Computed values

Cs3ReH8 (I-42m)
functional: DFT (r2SCAN)
zz component of the Re electric-field-gradient tensor in its principal axis system: 14.7 ×10²¹ V/m²
EFG asymmetry (Re): 0.00
abs(CQ) for Re: 688 MHz
highest-frequency Re NQR line: 206 MHz

SrZrF6 (Cmme)
functional: DFT (r2SCAN)
conduction-band effective mass along a: 7.0 mₑ
me* along b: 7.6 mₑ
me* along c: 40 mₑ